{"compound": "bare Mo(110) versus amorphous Si3N4 with surface densities of 4.3 nm⁻² NH2 and 4.3 nm⁻² NH", "system": "initial uptake of tricarbonyl(cycloheptatriene)molybdenum after the inhibitor aniline (100 Pa; a layer with a one-molecule gap in each cell wherever it stays), precursor at 10 Pa", "method": "transition-state theory on rev-vdW-DF2//r2SCAN+rVV10 (no better than guessing on published processes)", "remark": "this method missed its lab check on sticking probabilities; first steps on ideal surfaces, not a film's selectivity; one patch of a glass that a learned potential made; the slab has a lower form; this approach missed its lab check on selectivity; uptake on Mo(110) may be too high", "orders of magnitude by which uptake on Mo(110) is faster than on Si3N4 at 150 °C": 15.4, "orders of magnitude by which uptake on Mo(110) is faster than on Si3N4 at 250 °C": 13.5, "orders of magnitude by which uptake on Mo(110) is faster than on Si3N4 at 350 °C": 12.2}